DFT results

- Fe4CoMn (Pm): PET-OMat-S (machine-learned potential) volume 11.3 Å³ per atom